{"formula": "α-cristobalite SiO2(101) with 4.9 single silanols per nm²", "case": "etch step (*O)3SiF + HF(g) → (*O)2SiF2 + *OH (HF breaking the Si-O back bond; biaxially strained by -4%), 1.50 nm² cell", "xc": "HSE06-D3(BJ)//r2SCAN+rVV10 with a CCSD(T) cluster correction", "remark": "r2SCAN+rVV10 missed its lab check on barriers", "activation energy Ea with respect to the adsorbed reactant state [eV]": 1.85, "TS energy relative to isolated reactants [eV]": 1.22, "energy barrier for the reverse reaction [eV]": 0.91}
{"formula": "clean InP(001)-2×4 with mixed dimers", "case": "reaction H2Se(g) → SeH* + H* (dissociative adsorption; SeH goes to the In atom and H to the P atom) at the two atoms of one dimer (bare In and bare P), 2.77 nm² cell", "xc": "HSE06-D3(BJ)//r2SCAN+rVV10", "remark": "r2SCAN+rVV10 missed its lab check on barriers", "reaction barrier with respect to the adsorbed initial state [eV]": 0.23, "TS energy relative to isolated reactants [eV]": -0.42, "backward energy barrier [eV]": 1.05}